According to RPBE, zinc-blende ZnS [F-43m] (remark: doubtful: it includes the strain energy of another functional's geometry) has a ΔE relative to P63mc (form 1) of -1.06 meV/atom.